Simulation summary

Formula & Symmetry & System & Theory & Remark & Result \\
\hline
L12-ordered NiPt3 & - & - & r²SCAN+rVV10 & - & atomic volume 14.1 Å3/atom \\
tetragonal ordered Sn0.375Ge0.625 & #115 & (110)-plane biaxial strain: +1.5%, cell clamped out of plane & r2SCAN & - & density of states N(E) averaged over approximately E_F ± 0.2 eV 0.037 states/eV per atom; total energy per atom referenced to zero strain 4.922 meV/atom; mean biaxial stress (tension positive) 1.867 GPa \\
rhombohedral Cu3Si2 & #166 & - & PET-OMAD-S (machine-learned potential) & - & stiffness matrix element C44 63.01 GPa; Hill-averaged Poisson ratio 0.372; longitudinal wave speed c_L in a polycrystal 5.151 km s⁻¹; transverse wave speed c_T in a polycrystalline solid 2.325 km s⁻¹; elastic Debye temperature θ_D 339.2 K \\
monoclinic Cu2HgSnSe3Te & #8 & (010)-plane biaxial strain: -1.5%, cell clamped out of plane & HSE06 & doubtful & calculated smallest direct gap 0.387 eV \\
rhombohedral ordered AlP0.75As0.25 & #166 & - & r²SCAN+rVV10 & - & atomic volume 16.5 Å3/atom \\
orthorhombic ordered LaBr2I0.5Cl0.5 & #38 & - & LDA & doubtful: it relaxed to a cell whose proportions differ from the given one's by over 8% & formation enthalpy -2.37 eV per atom \\
Cd2Zn5Se7 & R3m & - & r2SCAN & - & min. optical phonon freq. at Γ (imag. as negative) 23.48 cm⁻¹; mean phonon thermal conductivity κ_ph at a temperature of 300 K 5.804 W/(m·K); κ_L perpendicular to c at room temperature 6.572 W/(m·K); c-axis lattice thermal conductivity at room temperature 4.268 W/(m·K); directionally averaged lattice thermal conductivity at room temperature without isotope scattering 6.000 W/(m·K) \\
orthorhombic ordered LaPtSb0.25P0.75 & #44 & fixed La4Pt4SbAs3 cell & HSEsol+SOC & - & calculated E_g 0.00 eV \\